Computed values

| Crystal | Symmetry | System | Method | Remark | Result |
|---|---|---|---|---|---|
| bare W(110) | - | Cl atom (bonded to 3 W of the surface) of the adsorbed product of the step TiCl4 → TiCl3* + Cl*, coverage 0.88 per nm² | RPBE ΔSCF on r2SCAN+rVV10 geometries | not checked against measurements; the product may have lower forms | Cl 2p3/2 BE shift (after adding the work function of the surface without adsorbates, reference: Cl attached to Ti in TiCl₄ vapor) -1.61 eV |
| hexagonal La2O3 | P-3m1 | vacancy of La next to interstitial H, charge -2, C1 but nearly Cs symmetry, local vibrational mode: the 2nd highest of 3, a bend or wag of H across its bond to O | r²SCAN | - | mode kinetic energy fraction on the defect H 0.88; normalized kinetic energy distribution (KED) weight in the mode for a neighboring O atom 0.97 Å away from the defect's H 0.05; polar angle θ of the displacement relative to c (defect H) 17 ° |
| aqueous cleavage of the In-O bond of In(OH)2(H2O)-OGa(OH)2(H2O) (a cluster model of an oxide of In, Ga, Zn or Sn, such as IGZO or ITO) by H2O2 (keeping its O-O bond) | - | 3 additional explicit water molecules, 1 M etchant, pathway in which the metal first binds the incoming group | r2SCAN-D4/SMD//B3LYP-D4 | this method missed its lab check; the metal has fewer neighbors than in many solids, so may react far more easily than its film; the metal may hold too few waters; ωB97M-V's barriers on metals are below measured ones; forms with a further bridge, which can be much lower, were left out | activation free energy at 25 °C (largest rise from the reactants or any earlier minimum) 37.2 kJ mol⁻¹; log₁₀(k_TST/s⁻¹) per bond (25 °C, [etchant] = 1 M) 6.3 |
| zircon (ZrSiO₄) | - | N–vacancy complex (N_O–V_O), at the lowest point of the migration energy curve | GGA-PBEsol | a rival form or path lies close; not checked against measurements | V_rel (q = -1, EF = VBM) -0.6 Å3; charge-state -1 relaxation volume, Fermi level pinned to the conduction band edge -4.7 Å3 |
| SiH2I adsorbed on Ni-terminated δ-Ni2Si(100) (axes b < a < c) precovered with 2.9 CH2CHCH2 per nm² | - | 1.05 nm² cell | r2SCAN+rVV10//rev-vdW-DF2 | the same calculation in rev-vdW-DF2 missed its lab check on clean surfaces; a pose with a barely broken bond is lower; an adsorbed state may be short-lived | shift in adsorption energy vs. the clean surface (positive if weaker) 1.34 eV |
| an O vacancy near the interface of amorphous ZrO2 on amorphous Al2O3 | - | 4.1 Å into the amorphous Al2O3 from interface 1, at a site bonded to 3 Al | r²SCAN | one site in one model; shallow levels aren't counted; a nearby site is lower; a lower state of another sort isn't counted; includes a wider rearrangement of the stack; a lower structure may be missing | preferred charge state for a Fermi level at the valence band top of amorphous ZrO₂ 2 e; stable charge state at the CBM of amorphous ZrO₂ 0.00 e |
| amorphous SiO₂ surface at a coverage of 4.1 OH per nm² | - | C atom (in a molecule with no bond to the surface; bonded to O and 2 C; one of 2 alike) of intact adsorbed hexafluoroacetylacetone (enol), 0.69 nm⁻² coverage | PBEsol ΔSCF on r2SCAN+rVV10 geometries | not checked against measurements; one small patch, and a learned potential made the glass; the surface is metastable, as it has a lower form | core-level C 1s binding-energy shift (relative to C bonded to O and 2 C in gaseous Hhfac, a mean over 2 such atoms) -0.68 eV |
| bilayer of WSiGeN4 (N-Ge-N-W-N-Si-N from the bottom) on MoSi2N4 with its upper layer shifted 7/12 of the cell's long diagonal from AbBcBbA AbBcBbA stacking | - | sites lettered from the bottom, anions in capitals, strained to a common lattice, AbBcBbA BcCaCcB is at 1/3 | r2SCAN+rVV10 | not checked against measurements | E − E(AbBcBbA BcCaCcB) 11.03 meV per unit cell; vertical distance between the nearest atomic planes of adjacent layers 2.971 Å; electrostatic potential step Δφ across the slab (vacuum above minus below) 493.2 mV |
| amorphous indium zinc oxide with an atomic In:Zn ratio of 1:5 | - | O atom (bonded to 5 Zn at 1.99 to 2.21 Å), non-defective cell, melt-quench realization 4 | LAK on r2SCAN geometries | such values missed their lab check; a learned potential made the glass | electric quadrupole coupling constant C_Q of the O-17 nucleus 1.52 MHz |
| amorphous WO₃ network | - | reaction W-O + HF → W-F + H-O of one molecule with one W-O bond, attack on W bonded to 6 O, cleaving one typical 1.94 Å bond to O that bridges 2 W at 121° | PBE0-D3(BJ) on r2SCAN+rVV10 geometries | a learned potential made the glass; its cells are open ones, with large voids; the attacked bond doesn't fully break | calculated Eg(Γ) at the transition state 4.41 eV; calculated supercell band gap at Γ in the product state 4.49 eV |
| monoclinic ZrO₂ | P2₁/c, monoclinic | substitutional W on the Zr site, charge 0, spin 1, about C1 symmetry, nucleus: O with 1 W at 2.02 Å and 2 Zr at 2.07 to 2.18 Å, 2.02 Å from the atom with the most spin | r2SCAN on HSE06 geometries | in a test radical the isotropic part was over 25% off the all-electron value | isotropic hyperfine parameter a for ¹⁷O -3.58 MHz; anisotropic ¹⁷O hyperfine coupling constant b (A∥ = a + 2b) -1.91 MHz |
| Ru | P63/mmc | ordered alloy with Cd on 1 of 16 Ru sites, neutral Ru15Cd cell of symmetry P-6m2, in tension along [0001], other stresses relaxed | GGA-PBEsol | not checked against measurements; earlier instabilities weren't tested; the pure host has one before its peak | ideal tensile strength (first maximum of the true stress) 32.9 GPa; engineering strain corresponding to the ideal tensile strength 15 %; relative change in ideal tensile strength (ITS) compared with the undoped material -30.9 % |
| AlBrI₃* → AlI₃* + Br* step on Al-terminated D0₂₃-ZrAl₃(110) | - | - | r2SCAN+rVV10//rev-vdW-DF2 | this method puts whole depositions too far uphill | energy of reaction with all species adsorbed separately -1.20 eV |
| a 4-atom Mg cluster on Ti(0001) | - | lowest form found, unreacted with the surface | GGA-PBEsol | the same calculation in r2SCAN+rVV10 missed its lab check; a larger cell may hold a lower, longer shape; the program warned about an electronic state; the slab's magnetism may be an artefact | per-atom dissociation energy of the supported cluster into isolated adatoms 0.03 eV; E_(N−1) + E1 − EN (adsorbed clusters and isolated adatom) 0.01 eV; E_f/atom, referenced to the bulk metal -0.45 eV; per-atom atomization energy of the supported cluster, to free atoms and the bare surface 2.17 eV; E_frag (2 + 2 atoms, fragments adsorbed) 0.06 eV |
| zinc indium gallium oxide (ZnInGaO₄) | R3m, rhombohedral | substitutional Sr on the Ga site, ordered structure, charge state -1, phonon-carrier scattering neglected, defect concentration 1×10²⁰ cm⁻³, directionally averaged | PBEsol (partly with r2SCAN force constants) + T-matrix and Boltzmann transport | the same calculation in r2SCAN missed its lab check on dopants that give free carriers; the defect's scattering is probably a little low; the real, disordered material conducts heat much less well | LTC at 300 K with the defect modelled solely by changes in interatomic force constants 17.7 W/m-K |
| extra Sn atom in PSG with P:Si = 1:8 | - | q = +2, EF = Eg/2 above the VBM, average of the lowest-energy sites of all cells | HSE06 on r2SCAN geometries | not checked against measurements; the glass is a bond-switching model | solution energy relative to a free Sn atom -1.30 eV |
| initially bare rutile SnO2(110), after adsorbing 2.3 HBr per nm² | - | 1.29 nm² cell | r2SCAN+rVV10 | sensitive to the slab's thickness | valence band maximum of the slab's upper half relative to vacuum -7.84 eV; conduction band minimum of the slab's upper half relative to vacuum -5.63 eV |
| amorphous In-Ga-Zn oxide (In:Ga:Zn = 3:2:1) | - | In atom (bonded to 5 O and 1 H; to 6 O without the defect; 2.19 Å from the defect) at an O vacancy holding one H (charge -1; as H on metal; the missing O was bonded to 2 In and 1 Ga; nearest metals Ga at 1.9 Å, In at 2.3 Å, In at 2.3 Å, In at 3.3 Å and In at 3.5 Å) | r²SCAN | such values missed their lab check, which had only other elements; a learned potential made the glass; it may ionize in a larger cell; metals trap two of the electrons, and in HSE06 such forms are almost never as stable as charge +1 | indium-115 quadrupolar coupling C_Q 169 MHz; η (EFG) 0.73 |
| fluorinated wurtzite ZnO(101̄0) with 11.9 F/nm² | - | ligand transfer F* + SiF2Cl2 → Cl* + SiF3Cl, which hands Cl to a top Zn atom (originally bonded to 4 F and 1 O), 1.34 nm² supercell | r2SCAN+rVV10 | the surface is metastable, as it has a lower form | interatomic Cl-Zn distance in the activated complex (bond made by the reaction) 2.35 Å; interatomic Si-F distance in the activated complex (bond made by the reaction) 1.73 Å; interatomic Si-Cl distance in the activated complex (bond cleaved by the reaction) 2.38 Å; interatomic F-Zn distance in the activated complex (bond cleaved by the reaction) 2.40 Å; lower bound for the TS imaginary mode (magnitude) 94 cm^-1 |
| reactant complex of the gas-phase abstraction Pt(acac)2 + O → Pt(CH3C(O)CHC(CH2)O)(acac) + OH | - | triplet; acac: acetylacetonate | PW6B95-D3(BJ)//ωB97X-D3(BJ) | not checked against measurements | ΔH(298 K) relative to separated reactants -26.5 kJ mol⁻¹ |
| an O vacancy near the interface of amorphous La2O3 on amorphous HfO2 | - | 4.5 Å into the amorphous La2O3 from interface 2, at a site bonded to 4 La, Fermi level at the VBM of amorphous La2O3, against O2 molecules | r²SCAN | one site in one model; not checked against measurements | defect formation energy in charge state +1 3.47 eV |
| pristine MgO (100) facet | - | Cl atom (bonded to Ta, and to Mg of the surface; one of 4 alike) of intact adsorbed TaCl5, 0.71 nm⁻² coverage | r2SCAN+rVV10 | a bond of the surface opens | length of the Cl–Ta bond 2.39 Å; Cl–Mg bond length to the surface 2.60 Å; height above the topmost non-hydrogen atom of the adsorbate-free surface 2.7 Å |
| single layer of SnS-type GeTe | - | structure relaxed starting from a polar configuration | HSE06 on r2SCAN+rVV10 geometries | not checked against measurements | calculated bandgap 1.18 eV |
| ordered Hf₀.₅Zr₀.₅O₂ | Pc, monoclinic | substitutional Pt on the Hf site, polar orthorhombic phase, Hf and Zr in alternate (001) planes, charge +1, spin 1/2, about C1 symmetry, nucleus: O with 1 Pt at 2.03 Å, 2 Zr at 2.13 to 2.28 Å and 1 Hf at 2.47 Å, 3.16 Å from the atom with the most spin | HSE | - | local p-channel spin population (PAW-sphere projection) 0.030 electrons |